Simulation summary

formula & symmetry & case & theory & remark & result \\
\hline
clean InP(110) & - & Cl atom (in Cl3Si; bonded to Si; Cl-Si 2.06 Å; one of 2 alike) of the adsorbed product of the step Si2Cl6 → SiCl3* + SiCl3* (SiCl3 = trichlorosilyl), 0.68 nm⁻² coverage & PBEsol ΔSCF on r²SCAN+rVV10 geometries & not checked against measurements; the product may have lower forms & core-level Cl 2p3/2 binding-energy shift (relative to Cl bonded to Si in gaseous Si2Cl6) -2.10 eV \\
the gas-phase ligand exchange Ni(CH2CHCH2)Cp + BCl3 → NiCpCl + BCl2CH2CHCH2 & - & - & transition-state theory with Eckart tunneling on PW6B95-D3(BJ)//ωB97X-D3(BJ) & not checked against measurements; spin-contaminated; needs a change of spin, so may be far slower & log10 of the rate constant in cm³ molecule⁻¹ s⁻¹ (100 °C, singlet path, high-pressure limit) -20.5; log10 of the rate constant in cm³ molecule⁻¹ s⁻¹ (200 °C, singlet path, high-pressure limit) -19.3; log10 of the rate constant in cm³ molecule⁻¹ s⁻¹ (300 °C, singlet path, high-pressure limit) -18.6; log10 of the rate constant in cm³ molecule⁻¹ s⁻¹ (400 °C, singlet path, high-pressure limit) -18.0 \\
clean MgO(100) surface & - & recoil ejection of Mg from the surface, 50° off-normal (outward) kick at a random open azimuth to the Mg with 5 Mg-O bonds to the surface, height 0.04 Å below the highest atom, 18.21 eV, one trajectory, 1.41 nm² cell, 0 K & r²SCAN molecular dynamics & - & gain in potential energy (at 6.9 fs) 2.73 eV; gain in potential energy (at 13.82 fs) 5.31 eV; gain in potential energy (at 20.59 fs) 6.77 eV; gain in potential energy (at 28.21 fs) 8.64 eV; gain in potential energy (at 36.98 fs) 10.58 eV; gain in potential energy (at 47.12 fs) 11.98 eV \\
the reaction (CH3)2NNH2* → CH3N(CH2)NH2* + H* on Mo(110) precovered with 1.7 PhEt per nm² & - & 1.75 nm² cell, PhEt: ethylbenzene & optB88-vdW//rev-vdW-DF2 & the same calculation in rev-vdW-DF2 missed its lab check on clean surfaces' barriers; the search may have missed a lower arrangement of the layer & activation barrier from the adsorbed reactant 0.44 eV \\
a-InGaO (In:Ga = 1:1) & - & O atom (bonded to 1 In and 2 Ga; 2.48 Å from the defect) at an O vacancy (charge 0; the missing O was bonded to 3 In and 1 Ga; nearest metals In at 1.7 Å, Ga at 1.8 Å, In at 2.2 Å, In at 2.6 Å and Ga at 3.0 Å) & r2SCAN & such values missed their lab check; a learned potential made the glass & quadrupole coupling C_Q of ¹⁷O 5.76 MHz; field-gradient asymmetry η 0.25 \\
amorphous In-Zn oxide (In:Zn = 2:1) & - & In atom (bonded to 4 O at 2.03 to 2.14 Å), defect-free, quenched sample 5 & HSE06 on r²SCAN geometries & such values missed their lab check, which had only other elements; a learned potential made the glass; the sign means little, as η is near 1 & quadrupole coupling C_Q of ¹¹⁵In -407 MHz \\
clean Ir(111) surface & - & N atom (in C2H6N; bonded to 2 C, and to Ir of the surface) of the adsorbed product of the step Ta(NMe2)5 → Ta(NMe2)4* + NMe2*, 0.98 nm⁻² coverage & r²SCAN ΔSCF on r²SCAN+rVV10 geometries & its lab check passed, but had no case like this; the product may have lower forms & core-level N 1s binding energy (from the Fermi level, calibrated to one measured line) 397.48 eV \\
near-interface H interstitial in the h-BN/ML WSe$_{2}$ heterostructure & - & 3.3 Å into the h-BN from interface 2, bonded to 1 N at charge +1, bonded to 2 B at charge -1 & TASK & one site in one model; includes a wider rearrangement of the stack; not converged with the cell's size; the same calculation in HSE06 missed its lab check & transition level above valence band of monolayer WSe2 (+1/-1) 1.29 eV \\
scandium aluminum nitride ScAl$_{7}$N$_{8}$ & Cm, no. 8 & Ir-for-Al substitution (IrAl), ordered compound, not a random alloy, Wyckoff site 2a, 4 × N at d$_{avg}$ = 1.91 Å & DD-RSH-CAM & a charge may not be stable & lowest stable charge -4 e \\
α-cristobalite SiO$_{2}$(101) with a single-silanol density of 4.9 nm⁻² & - & reaction O-SiHCl2* + OH → O-SiCl2* + H2O (hydrogen abstraction by a radical; following O-H* + SiHCl3 → O-SiHCl2* + HCl; the grafted Si is bonded to one O of the surface), 1.63 nm² surface cell & HSE06-D3(BJ)//r²SCAN+rVV10 & not checked against measurements; a higher saddle may lie on the way; depends by tenths of an eV on whether the radical is hydrogen-bonded; depends on whether the radical takes a hydrogen bond; the saddle covers only a later part of the step; the saddle covers only part of the step & reverse barrier (from the adsorbed products) 1.20 eV \\
zircon-type hafnium orthosilicate & - & Au-for-Hf substitution (AuHf) & r²SCAN with HSE06 band edges & - & lowest stable charge -3 e \\
silicon (100)-(2×1) surface with one OH group and one hydrogen atom per dimer and the groups lined up on one side of the row & - & band of the O-H stretch of OH bonded to Hf and Si (one mode per cell) at the reacting site before the step O-H* + O-HfCl3* → (O)2HfCl2* + HCl (earlier: HfCl4 binds at O-H and loses Cl as HCl), 1.2 nm² supercell & r²SCAN+rVV10 & - & mean length of the stretching bonds 0.968 Å; Cartesian force constant between the bond's two atoms (along the bond) 47.1 eV/Å² \\